1. hexagonal scandium monosulphide (ScS) [P63/mmc, #194], (10-12) surface plane: r²SCAN workfunction 2.99 eV
2. hexagonal Al3Co(21-30) surface [P63/mmc, #194], ISPIN = 1: r²SCAN workfunction 4.41 eV
3. ZrTe3 [Cmcm], (110) surface: r2SCAN+D4 workfunction 4.98 eV
4. ZrPt3 [P63/mmc], (0001) surface: r2SCAN+rVV10 workfunction 5.08 eV
5. Ir2Cu3 [R-3m], (01-18) surface: GGA-PBEsol workfunction 5.03 eV
6. V3C2H [R-3m], (01-18) surface: GGA-PBEsol workfunction 3.88 eV
7. Au2In3 [P-3m1], (0001) surface: r²SCAN workfunction 4.09 eV
8. cubic Ca3SbO(2 1 1) surface [Pm-3m, #221]: r²SCAN workfunction 2.82 eV
9. orthorhombic In4AuSr(0 1 0) surface [Cmcm, #63]: r²SCAN workfunction 4.04 eV
10. Ti4SiN3 [P63/mmc], (10-10) surface: r²SCAN workfunction 3.22 eV
11. Ba2TiNbO6 [Fm-3m], (210) surface: r²SCAN workfunction 1.80 eV
12. hexagonal Bi2InRh3(0001) surface [P63/mcm, #193]: r2SCAN+rVV10 workfunction 4.19 eV
13. tetragonal OsReBaB2(0 0 1) surface [I-4m2, #119]: r²SCAN workfunction 1.85 eV
14. hexagonal Pd3V(30-31) surface [P63/mmc, #194]: r²SCAN workfunction 4.64 eV
15. Sn4Sb [C2/m], (510) surface: r²SCAN workfunction 4.36 eV
16. orthorhombic IrTa(0 1 1) surface [Pmma, #51]: r²SCAN workfunction 4.62 eV
17. trigonal ZrLiSe2(10-11) surface [P-3m1, #164]: r²SCAN workfunction 3.55 eV
18. cubic AgTe2(1 0 0) surface [Pa-3, #205]: r2SCAN+rVV10 workfunction 4.99 eV
19. Sc4SiB4S [P-6m2], (11-20) surface: r²SCAN workfunction 3.27 eV
20. tetragonal AgLa3(1 0 1) surface [P4/mmm, #123]: r²SCAN workfunction 3.17 eV
21. TiTe3 [P21/m], (100) surface: r2SCAN+rVV10 workfunction 4.62 eV
22. orthorhombic Al2Fe2SiB6(0 6 1) surface [Cmmm, #65]: GGA-PBEsol workfunction 4.70 eV
23. tetragonal lead diselenide (PbSe2) [I4/mcm, #140], (1 1 2) surface plane: r2SCAN+rVV10 workfunction 4.48 eV
24. tetragonal V4TaC5(0 0 1) surface [I4/m, #87]: r²SCAN workfunction 4.07 eV
25. LiMgTi2TaC2O3 [P21/m], (10-3) surface: r²SCAN workfunction 3.34 eV
26. rutile niobium(IV) oxide(1 0 1) surface: r²SCAN workfunction 3.91 eV
27. orthorhombic MgLi2Ge3(0 1 0) surface [Cmcm, #63]: r2SCAN+rVV10 workfunction 3.83 eV
28. orthorhombic Au2AgPd2(3 1 1) surface [Cmmm, #65]: r²SCAN workfunction 4.96 eV
29. CoNiBe2 [P4/mmm], (221) surface, no spin: r²SCAN workfunction 4.58 eV
30. D03 CoFe3(2 1 1) surface [Fm-3m, #225]: r²SCAN workfunction 4.21 eV
31. tetragonal AlMnSi(1 1 0) surface [P4/nmm, #129]: r²SCAN workfunction 4.14 eV
32. orthorhombic Mo2NbC2(1 3 0) surface [Cmcm, #63]: GGA-PBEsol workfunction 4.11 eV